Computed values

FeB-type titanium monosilicide(010), slab thickness = 5.5 Å
functional: DFT (LDA)
DOS near EF (about ±0.2 eV): 0.628 states/eV per atom

Sr2CaHg3 (P-3m1)
functional: MACE-MPA-0 (machine-learned potential)
ΔHf: -0.53 eV atom⁻¹

HfSnO4(001) (P21/c), slab thickness = 5.4 Å
functional: DFT (PBE)
theoretical minimum vertical band gap: 2.337 eV

cubic aluminum nitride(110) (F-43m), slab thickness = 7.7 Å
functional: r²SCAN+rVV10
IP: 5.67 eV
lab value: AlN (P63mc): ionisation energy = 9.5 eV (air-exposed epitaxial film, unchanged after sputter and anneal, synchrotron ARUPS)

In2AlSb2As (P3m1), (11-20) surface, 8.9 Å film
functional: PBE+D3
CBM depth below vacuum: 3.89 eV

Ca4PSbO (I4mm), neutral vacancy on the Ca sublattice (V_Ca) (6-fold site), 35-atom cell, chemical potentials of the pure elements
functional: LAK
remark: doubtful: it includes the strain energy of another functional's geometry
ΔEf: 4.10 eV

Li2AsPSe4 (P1)
functional: DFT (PBE)
avg. distance from P to its 3 NNs: 2.327 angstrom

Ta2W2MoN5 (P3m1), neutral vacancy on the Ta sublattice (V_Ta) (site 1 of 2), simulation box of 40 atoms
functional: DFT (PBEsol)
DOS near EF (about ±0.4 eV): 0.409 states/eV per atom

Hf2Zr3N5 (C2/m), neutral N vacancy (site 3 of 3), 30-atom cell, from the pure elements
functional: revTPSS
remark: doubtful: it includes the strain energy of another functional's geometry
ΔEf: 3.36 eV

tellurium-I(0001), slab thickness = 7.9 Å
functional: DFT (PBE)
separation of the film's two opposite outermost atomic planes: 5.191 angstrom

TaNbSb2(010) (Imm2), slab thickness = 7.4 Å
functional: DFT (PBEsol)
surface formation energy: 1.90 J m-2

WMoS4 (P-6m2), neutral vacancy on the S sublattice (V_S) (next to 3 Mo), 24-atom supercell at -3% equibiaxial strain parallel to (0001), pure elements as reservoirs
functional: PET-OMat-S+D3(BJ) (machine-learned potential)
ΔEf: 3.10 eV

D03-ordered triiron aluminide, neutral vacancy on the Fe sublattice (V_Fe) (next to 8 Fe), 32-site supercell, μ_Al at the Al-rich limit
functional: MACE-MPA-0 (machine-learned potential)
ΔEf: 2.00 eV

AgCl (P63mc), (10-10) surface, 7.3 Å film
functional: DFT (PBEsol)
average nearest-neighbour interatomic distance: 2.478 angstrom
separation of the film's two opposite outermost atomic planes: 3.708 angstrom
smallest interatomic separation: 2.423 angstrom

melilite-type La2Si3N4O3(100), slab thickness = 11.7 Å
functional: HSE03
CBM depth below vacuum: 1.89 eV

HfSnS3Se (P3m1), neutral antisite S on the Sn sublattice (S_Sn), 24-atom cell, chemical potentials of the pure elements
functional: DFT (PBE)
remark: doubtful: it includes the strain energy of another functional's geometry
ΔEf: 2.99 eV